HSE06 + one-dimensional multiphonon theory run on monoclinic HfO2 in P21/c, interstitial Mo, net spin 1 μB at charge +3 and 2 μB at charge +2, in a metastable form at charge +2 (remark: a lower electronic state was found; other routes probably dominate; such values missed their lab check badly, and real capture can be far faster) finished: direct multiphonon-emission cross section for conduction-band electron capture at 300 K, q = +3 = 1.5e-17 cm², direct multiphonon-emission cross section for conduction-band electron capture at 150 K, q = +3 = 1.1e-17 cm², direct multiphonon-emission cross section for conduction-band electron capture at 450 K, q = +3 = 3.2e-17 cm², electron capture coefficient Cn at 300 K by direct multiphonon capture, initial charge state +3 = 1.4e-10 cm³/s, activation energy of the electron capture cross-section near 300 K, charge state +3 = 0.03 eV